Calculated properties

When tetragonal Ca$_{2}$Lu$_{2}$Sn$_{2}$O (I4/mmm) is calculated with DFT-r2SCAN, the volume-normalised absorption cross-section of a small spherical particle in water over 400–700 nm is 15 μm²/μm³ and the volume-normalised absorption cross-section of a small spherical particle in water over 700–1350 nm is 5.3 μm²/μm³.
When rhombohedral NaAg$_{2}$CeBr$_{6}$ (R3) is calculated with r²SCAN+U, the volume per atom is 30.5 Å3/atom.
When rhombohedral Y$_{8}$Sb$_{3}$Te$_{4}$S (R$\bar{3}$m) is calculated with r²SCAN+rVV10, the theoretical band gap E$_{g}$ is 0.00 eV.
We ran r²SCAN+rVV10 on Pd3P2S8 (P-3m1) and found that its electric field gradient V$_{zz}$ at P is -5.31 ×10²¹ V/m² and its asymmetry parameter of the electric field gradient at P is 0.00.
We ran r²SCAN+U on CaCo3V4O12 (P1) and found that its electron effective mass m* is 7.20 m₀.
When orthorhombic Hf$_{3}$Co$_{2}$Cu (Cmmm) is calculated with DFT-r2SCAN, the net magnetic moment μ is 0.21 Bohr magnetons per atom.
We ran DFT-r2SCAN on tetragonal Ca$_{2}$CuZn$_{3}$Al$_{4}$ (P$\bar{4}$m2) and found that its imaginary part of the interband dielectric function at 3 eV is 15 and its imaginary part of the interband dielectric function at 5 eV is 5.0.
We ran DFT-r2SCAN on orthorhombic Ti$_{3}$Pd$_{2}$Pt$_{3}$ (Immm) and found that its PDOS(E$_{F}$) of titanium 3d orbitals per eV per atom of Ti is 1.26, its PDOS(E$_{F}$) of palladium 4d orbitals per eV per atom of Pd is 0.20 and its PDOS(E$_{F}$) of platinum 5d orbitals per eV per atom of Pt is 0.29.
We ran DFT-r2SCAN on Zr2MnAl3 (R-3m) and found that its nearest-neighbour Mn–Al distance is 2.64 Å and its nearest-neighbour Zr–Al distance is 3.07 Å.
When SrZnSn3 (I4mm) is calculated with DFT-r2SCAN, the ρλ product along the least favorable axis is 73.7 ×10⁻¹⁶ Ω m².
When monoclinic LaIrIn (C2/m) is calculated with DFT-r2SCAN, the plasma frequency ω$_{p}$ is 2.82 eV, the √⟨v_F²⟩ is 4.21 ×10⁵ m/s, the ρλ is 27.5 ×10⁻¹⁶ Ω m², the ω$_{p}$,min is 2.28 eV, the largest intraband plasma frequency is 3.19 eV and the ρ × λ (best axis) is 22.2 ×10⁻¹⁶ Ω m².
When Pr3Co3Ga (Cmcm) is calculated with DFT-r2SCAN, the net magnetisation without the 4f contribution is 0.00 μB per formula unit.